First-principles data

HISS run on interstitial boron near the Si(001)/SiO2 interface (model 2), 0.6 Å into the Si from interface 1, bonded to 2 O + 1 Si at charge +1, bonded to 2 O + 1 Si at charge -1 (remark: one site in one model; shallow levels aren't counted; includes a wider rearrangement of the stack) finished: stable charge with the Fermi level at the VBM of Si = 1 e, stable charge with the Fermi level at the CBM of Si = 0.00 e
HISS run on Si vacancy near the interface of a HfO2/SiO2 stack on Si(110), 0.8 Å into the Si from interface 1, the upper (110) face of Si against SiO2, at a site bonded to 1 O + 3 Si (remark: one site in one model; shallow levels aren't counted; includes a wider rearrangement of the stack) finished: stable charge with the Fermi level at the VBM of Si = 1 e, stable charge with the Fermi level at the CBM of Si = 0.00 e